At the r²SCAN+rVV10 level, a (100)-cut slab of alpha-PbO2-type TiO2 (Pbcn) with 6 cationic layers and vacuum on both sides (indices for (a, b, c) = (4.5, 5.5, 4.9) Å, 1 H2O(ads) per 27 Å² on each side) (remark: not checked against measurements) shows an avg. bond length (cation layer no. 1 from the surface, top/bottom avg.) of 1.896 Å, an avg. bond length (cation layer no. 2 from the surface, top/bottom avg.) of 1.940 Å and an avg. bond length (cation layer no. 3 from the surface, top/bottom avg.) of 1.943 Å. According to r²SCAN+rVV10, a vacuum-separated Hf0.5Zr0.5O2 (110) slab containing 8 cation layers and constructed from the monoclinic structure (space group P21/c) (ordering: alternating Hf/Zr planes, added O (as peroxide): 3 per face per cell, cell area: 38 Å²) (remark: not checked against measurements) has an average bond length in cation layer 1 from the surface with the higher vacuum level of 2.114 Å, an average bond length in cation layer 2 from the surface with the higher vacuum level of 2.148 Å, an average bond length in cation layer 3 from the surface with the higher vacuum level of 2.132 Å, an average bond length in cation layer 4 from the surface with the higher vacuum level of 2.132 Å, an average bond length in cation layer 5 from the surface with the higher vacuum level of 2.134 Å and an average bond length in cation layer 6 from the surface with the higher vacuum level of 2.133 Å.